{"compound": "cubic Cu3N", "system": "(001) biaxial strain, ε = +1.5%", "method": "PBEsol+D3(BJ)", "lowest zone-centre optic mode frequency (negative when imaginary) [1/cm]": -27.45}
{"compound": "BaRh2GaAs", "space_group": "I4mm", "system": "(100) biaxial strain, ε = -0.5%", "method": "PBEsol+DMFT", "maximum long-time d-shell magnetic moment in the paramagnetic phase [Bohr magnetons]": 0.032, "largest instantaneous d-shell magnetic moment [Bohr magnetons]": 1.172, "quasiparticle mass enhancement factor m*/m_b": 1.067}
{"compound": "WTaSi2C4", "space_group": "P3m1", "method": "rev-vdW-DF2", "remark": "doubtful: it includes the strain energy of another functional's geometry", "E_f [eV per atom]": 0.1}
{"compound": "VPtGe", "space_group": "P21/m", "method": "rVV10", "remark": "doubtful: it includes the strain energy of another functional's geometry", "E_f [eV per atom]": -0.3}
{"compound": "CdHgZn3Se5", "space_group": "R3m", "method": "Stillinger-Weber (force field)", "G_Hill [GPa]": 26.64, "isotropic Young's modulus in the Voigt–Reuss–Hill (VRH) scheme [GPa]": 69.75, "single-crystal elastic constant C11 [GPa]": 108.6, "single-crystal elastic constant C12 [GPa]": 46.48, "single-crystal elastic constant C13 [GPa]": 37.50, "single-crystal elastic constant C33 [GPa]": 91.62}
{"compound": "ScZnGaGe", "space_group": "Pmmm", "method": "PBEsol", "density of states N(E) averaged over approximately E_F ± 0.2 eV [states/eV per atom]": 0.407, "⟨v_F⟩ [10⁵ m/s]": 6.484, "G_Hill [GPa]": 41.41, "isotropic Young's modulus in the Voigt–Reuss–Hill (VRH) scheme [GPa]": 107.4, "intraband plasma frequency ω_p (isotropic average) [eV]": 6.746, "orientation-averaged ρλ product [10⁻¹⁶ Ω m²]": 9.301}
{"compound": "Al5N2SbP2", "space_group": "Cm", "method": "HSE06", "remark": "doubtful: it includes the strain energy of another functional's geometry", "E_f [eV per atom]": -0.7}
{"compound": "Sr2RuRhSi2", "space_group": "P-4m2", "method": "HSE06", "calculated energy gap [eV]": 0.0}
{"compound": "K2LaYO4", "space_group": "P2/m", "method": "LDA", "calculated energy gap [eV]": 3.4}
{"compound": "rutile SnO2", "space_group": "P42/mnm", "system": "-3.6% biaxial strain in the (100) plane, other dimensions held", "method": "HSE06", "lowest zone-centre optic mode frequency (negative when imaginary) [1/cm]": 112.6}
{"compound": "Na3Ag2AuC6", "space_group": "C2/m", "method": "optB86b-vdW", "cell volume per atom [A^3/atom]": 18}
{"compound": "TiNb2Al9", "space_group": "Fmmm", "method": "PET-MAD-S 1.6 (machine-learned potential)", "remark": "without LO-TO splitting", "highest Γ-point phonon frequency [1/cm]": 366}